trinickel aluminide (Ni$_{3}$Al) (space group No. 221), $\mathrm{S_{i}}$ defect, p(H$_{2}$S) = p(H$_{2}$) = 1 bar, assuming no compound formation by r2SCAN (remark: not checked against measurements; run without spin, though r2SCAN would give the crystal moments) => log10 of the sulfur solubility (atoms per host atom) at 100 °C -23.4, log10 of the sulfur solubility (atoms per host atom) at 400 °C -14.6, log10 of the sulfur solubility (atoms per host atom) at 800 °C -10.4
Pt (space group Fm-3m), interstitial S, under 1 bar each of H2S and H2, if no compound forms by RPBE on rescaled r2SCAN geometries (remark: not checked against measurements; run without spin, though r2SCAN would give the crystal moments; the small cell strains the interstitial, raising its energy) => log10 of the sulfur solubility (atoms per host atom) at 100 °C -39.5, log10 of the sulfur solubility (atoms per host atom) at 400 °C -23.1, log10 of the sulfur solubility (atoms per host atom) at 800 °C -15.3